First-principles data

Formula, Space group, Case, Method, Remark, Result
Ru(0001) with one hcp-bound O atom per four top-layer Ru atoms (2×2 periodicity), -, "C atom (in CH3; bonded to 3 H, and to Ru of the surface; one of 2 alike) of reacted GaMe3 (split into CH3Ga (on Ru) and 2 × CH3 (on Ru)), coverage 0.99 per nm²", r2SCAN on r2SCAN+rVV10 geometries, other products may be lower, "C Bader charge (ground state) -0.24 e; net Bader charge of the core-ionized carbon atom, core-hole charge included -1.14 e; Bader electrons gained by the adsorbate upon core-hole creation (overestimates the charge transfer) 0.73"
"hydroxylated α-cristobalite SiO2(101) (single silanols, 4.9 OH/nm²)", -, "C atom (in C8H21HfN2; bonded to 2 H, N and C; C-N 1.45 Å, C-C 1.53 Å) of the adsorbed product of the step O-Hf(NEt2)3* → O-HfH(NEt2)2* + EtN=CHMe (earlier: Hf(NEt2)4 binds at O-H and loses NEt2 as HNEt2), coverage 0.61 per nm²", r2SCAN on r2SCAN+rVV10 geometries, the product may have lower forms, "C Bader charge (ground state) 0.39 e; net Bader charge of the core-ionized carbon atom, core-hole charge included -0.73 e; Bader electrons gained by the adsorbate upon core-hole creation (overestimates the charge transfer) 0.10"
bare monoclinic HfO2(-111), -, "C atom (bonded to 2 H, C and Al; C-C 1.54 Å, C-Al 2.00 Å) of intact adsorbed AlEt3, coverage 0.76 per nm²", r2SCAN on r2SCAN+rVV10 geometries, -, "C Bader charge (ground state) -0.49 e; net Bader charge of the core-ionized carbon atom, core-hole charge included -1.23 e; Bader electrons gained by the adsorbate upon core-hole creation (overestimates the charge transfer) 0.13"
bare α-Al2O3 (0001) substrate, -, "C atom (in C5HF6O2; bonded to H and 2 C) of reacted hexafluoroacetylacetone (enol) (split into C5HF6O2 (on Al) and H (on O)), coverage 0.73 per nm²", r2SCAN on r2SCAN+rVV10 geometries, "other products may be lower; less sure, as electrons probably drifted into a level that the hole pulls down", "net Bader charge of the core-ionized carbon atom, core-hole charge included -1.21 e; Bader electrons gained by the adsorbate upon core-hole creation (overestimates the charge transfer) 0.16"
half-monolayer (2×1) phase of O in triply coordinated sites on Mo(110), -, "C atom (in C4H9S; bonded to 3 H and C) of reacted BuSH (split into C4H9S (on Mo) and H (on Mo)), coverage 0.89 per nm²", r2SCAN on r2SCAN+rVV10 geometries, other products may be lower, C Bader charge (ground state) 0.03 e
hydroxylated hexagonal La2O3(0001) (10.0 OH/nm²), -, "C atom (in C6H18HfN3; bonded to 3 H and N; one of 6 alike) of the adsorbed product of the step O-H* + Hf(NMe2)4 → O-Hf(NMe2)3* + HNMe2, coverage 0.83 per nm²", r2SCAN on r2SCAN+rVV10 geometries, "one of several forms of this termination; the surface is metastable, as it has a lower form; the product may have lower forms; a little less sure, as it converged slowly", "net Bader charge of the core-ionized carbon atom, core-hole charge included -0.76 e; Bader electrons gained by the adsorbate upon core-hole creation (overestimates the charge transfer) 0.11"
"hydroxylated monoclinic ZrO2(-111), with 4.5 bridging OH per nm²", -, "C atom (in C6H13S; bonded to 3 H and C) of reacted HexSH (split into C6H13S (on Zr) and H (on O)), coverage 0.75 per nm²", r2SCAN on r2SCAN+rVV10 geometries, other products may be lower, "C Bader charge (ground state) 0.05 e; net Bader charge of the core-ionized carbon atom, core-hole charge included -1.08 e; Bader electrons gained by the adsorbate upon core-hole creation (overestimates the charge transfer) 0.08"
gaseous tris(methylcyclopentadienyl)scandium (Sc(MeCp)3), -, "C atom (bonded to 3 C and Sc; one of 3 alike), isolated molecule", r2SCAN on r2SCAN+rVV10 geometries, -, "C Bader charge (ground state) -0.08 e; net Bader charge of the core-ionized carbon atom, core-hole charge included -1.26 e"
4H-silicon carbide, P63mc, "carbon self-interstitial, 4H polytype, charge -2, on the C site with 4 Si at 1.89 Å, atom: C with 1 C at 1.47 Å and 4 Si at 1.70 to 2.24 Å, part of the defect", r²SCAN, -, net Bader charge on C in the ground state -1.92 e
Ir(111)-(2×2) with 0.25 ML of O in fcc sites, -, "C atom (in C6H15O3Si; bonded to 2 H, O and C; C-O 1.42 Å, C-C 1.51 Å; one of 2 alike) of reacted Si(OEt)4 (split into C6H15O3Si (on Ir and O) and C2H5O (on Ir)), coverage 0.98 per nm²", r2SCAN on r2SCAN+rVV10 geometries, other products may be lower, "C Bader charge (ground state) 0.50 e; net Bader charge of the core-ionized carbon atom, core-hole charge included -0.56 e; Bader electrons gained by the adsorbate upon core-hole creation (overestimates the charge transfer) 0.39; spread of the C 1s initial-state shifts across like atoms (highest minus lowest) 0.15 eV"
clean β-Si3N4(0001) surface, -, "C atom (bonded to 3 H and C) of intact adsorbed acetic acid, coverage 0.67 per nm²", r2SCAN on r2SCAN+rVV10 geometries, "the surface is metastable, as it has a lower form; at best metastable, as a reacted form is lower", "C Bader charge (ground state) -0.01 e; net Bader charge of the core-ionized carbon atom, core-hole charge included -1.11 e; Bader electrons gained by the adsorbate upon core-hole creation (overestimates the charge transfer) 0.22"
"TiN(111) slab capped by a complete O plane in place of the next N plane, with one O–H bond per three capping O atoms", -, "C atom (in C3H9Si; bonded to 3 H and Si; one of 3 alike) of the adsorbed product of the step O-H* + SiMe3(NMe2) → O-SiMe3* + HNMe2, coverage 1.08 per nm²", r2SCAN on r2SCAN+rVV10 geometries, an idealized termination; the product may have lower forms; the hole is probably overscreened in this small cell, "net Bader charge of the core-ionized carbon atom, core-hole charge included -1.44 e; Bader electrons gained by the adsorbate upon core-hole creation (overestimates the charge transfer) 0.23"